Calculations on CoNi3Al4Si4 [P21/m, #11] ((4,4) superlattice) with MACE-MPA-0 (machine-learned potential) yield a V/N of 14.1 Å³ per atom.
With PBE+D3(BJ), we obtain for a sheet of ordered In0.5Ga0.5S (two monolayers stacked with a 180° twist, sulfur over hollow sites) (remark: doubtful) a VBM depth below vacuum of 6.31 eV.
Calculations on InGaSbBi [R3m, #160] ((4,4) superlattice) with PBEsol yield a density of states N(E) averaged over approximately E_F ± 0.4 eV of 0.123 states/eV per atom.
With EAM (force field), we obtain for TaMo [P4/nmm, #129] ((2,2) superlattice) a V/N of 16.7 Å³ per atom.
With optB88-vdW, we obtain for MoN [P63/mmc, #194] a density of states N(E) averaged over approximately E_F ± 0.4 eV of 0.426 states/eV per atom.
With HSE06+D3(BJ), we obtain for a sheet of Bi2SSe2 (2L, parallel, top-layer Se over bottom-layer Bi) a calculated E_gap of 1.08 eV.
Calculations on a sheet of WSSe (bilayer, one layer rotated by 180°, Se directly above S) with r2SCAN (remark: doubtful) yield a VBM depth below vacuum of 5.94 eV.
Calculations on MoWS3Se [P3m1, #156] ((1,1) superlattice) with PBE+D3(BJ) yield a density ρ of 7.026 g cm⁻³, a mean NN distance of 2.425 Å, a unit-cell parameter a of 3.181 Å, a c lattice constant of 12.27 Å, an average distance from Mo to its 6 nearest neighbors of 2.458 Å and an average distance from W to its 6 nearest neighbors of 2.413 Å.